| compound | system | method | remark | C_Q(¹⁷O) [MHz] |
|---|---|---|---|---|
| a-InGaZnO$_{4}$ | O atom (bonded to 2 Ga and 1 Zn at 1.88 to 1.94 Å), defect-free quenched configuration #3 | LAK on r2SCAN geometries | such values missed their lab check; a learned potential made the glass | 4.92 |